DFT results

Crystal & Space group & Case & Functional & Remark & Result \\
\hline
HfPt2S6 & R-3 & sheet, 3 layers & HSE06+D3 & - & computed bandgap 2.36 eV \\
HfNb$_{2}$IrO$_{8}$ & Cmmm, no. 65 & - & r²SCAN & - & cell parameter a 6.787 Å; b lattice parameter 6.818 Å; cell length c 6.097 Å; ρ 8.057 g/cm³; average distance from each atom to its closest neighbor 2.017 Å; minimum distance between any two atoms 1.992 Å \\
ScNi$_{2}$P$_{2}$ & I4/mmm, no. 139 & neutral Ni-on-Sc antisite defect, 25-atom cell, μ$_{i}$ = μ$_{i}$(pure element) & vdW-DF2 & doubtful: it includes the strain energy of another functional's geometry & formation energy E$_{f}$ 2.80 eV \\
TaVAl$_{6}$ & P4/mmm, no. 123 & - & DFT-LDA & - & average DOS within approximately ±0.4 eV of the Fermi level 0.240 states/eV per atom \\
HfSnGe$_{2}$O$_{8}$ & Imm2, no. 44 & - & r²SCAN+D3(BJ) & - & m$_{e}$* 0.29 m₀ \\
Mg$_{3}$HfIn$_{4}$ & C2/m, no. 12 & Zn dopant on an In site, 1 out of 16 & GGA-PBEsol & - & cell parameter a 6.317 Å; b lattice parameter 6.307 Å; cell length c 9.149 Å; mean dopant–neighbour distance over the 12 closest atoms 3.069 Å; change in average atomic volume -1.126 % \\
ScCoNiGa & F-43m & - & GGA-PBEsol & - & average DOS within approximately ±0.4 eV of the Fermi level 0.637 states/eV per atom; spin polarization near E$_{F}$ 3.60 %; largest on-site spin moment 0.551 Bohr magnetons \\
CrIrCo2 & Cmcm & (001) surface, 8.0 Å film & N12 & doubtful & workfunction 4.84 eV \\
YZr$_{4}$N$_{4}$ & I4/m, no. 87 & P dopant on a N site, 1 out of 16 & r²SCAN & - & average DOS within approximately ±0.4 eV of the Fermi level 0.336 states/eV per atom \\
(100)-oriented ScMn$_{2}$Al$_{5}$ surface & I4/mmm, no. 139 & film thickness 9.8 Å & r²SCAN & - & average distance from each atom to its closest neighbor 2.665 Å; film thickness (nucleus to nucleus) 8.259 Å; minimum distance between any two atoms 2.572 Å \\
RaSrHfSnO$_{6}$ & F$\bar{4}$3m, no. 216 & Nb dopant on a Hf site, 1 out of 4 & revTPSS & - & M$_{tot}$ per cell 1 Bohr magnetons; largest on-site spin moment 0.714 Bohr magnetons \\
ScSnO$_{2}$ & R$\bar{3}$m, no. 166 & neutral Sn vacancy, 28-atom cell, μ$_{i}$ = μ$_{i}$(pure element) & r²SCAN & - & formation energy E$_{f}$ 0.69 eV \\